Q: What does RPBE give for orthorhombic LiRh₃ in Imm2, #44 (remark: not checked against measurements)?
A: The ballistic conductance per unit area across the (001) plane is 0.997 ×10¹⁵ S/m², the ballistic conductance per unit area across the (100) plane is 1.34 ×10¹⁵ S/m², the ballistic conductance per unit area across the (010) plane is 0.785 ×10¹⁵ S/m², the ballistic conductance per unit area across the (110) plane is 1.32 ×10¹⁵ S/m², the ballistic conductance per unit area across the (101) plane is 1.27 ×10¹⁵ S/m² and the ballistic conductance per unit area across the (011) plane is 0.990 ×10¹⁵ S/m².

Q: What does TASK give for alpha-WB in I41/amd (remark: not checked against measurements)?
A: The ballistic conductance per unit area across the (001) plane is 0.564 ×10¹⁵ S/m², the ballistic conductance per unit area across the (100) plane is 0.776 ×10¹⁵ S/m², the ballistic conductance per unit area across the (110) plane is 0.750 ×10¹⁵ S/m², the ballistic conductance per unit area across the (101) plane is 0.771 ×10¹⁵ S/m², the ballistic conductance per unit area across the (111) plane is 0.749 ×10¹⁵ S/m² and the ballistic conductance per area, mean over all planes is 0.711 ×10¹⁵ S/m².

Task: estimate the TASK result for LuAlSi in Cmcm (remark: not checked against measurements).
Answer: ballistic conductance per unit area across the (001) plane 0.367 ×10¹⁵ S/m², ballistic conductance per unit area across the (100) plane 0.513 ×10¹⁵ S/m², ballistic conductance per unit area across the (010) plane 0.275 ×10¹⁵ S/m², ballistic conductance per unit area across the (110) plane 0.487 ×10¹⁵ S/m², ballistic conductance per unit area across the (101) plane 0.462 ×10¹⁵ S/m² and ballistic conductance per unit area across the (011) plane 0.357 ×10¹⁵ S/m²